Formula  Space group  Functional  Remark  Result
orthorhombic Ta-V-Ru compound Ta6V5Ru  Immm  r²SCAN  metallic, and in good metals electrons carry most of the heat  bulk over shear modulus 2.67; longitudinal sound speed 4.69 km/s; transverse sound speed 2.35 km/s; mean sound speed 2.63 km/s; Debye temperature 312 K; minimum lattice thermal conductivity 0.83 W/(m K)
rhombohedral Hf2 P1 S1  R3m  r²SCAN  -  mean Bader charge (Hf) 1.66 e; mean Bader charge (P) -1.86 e; mean Bader charge (S) -1.47 e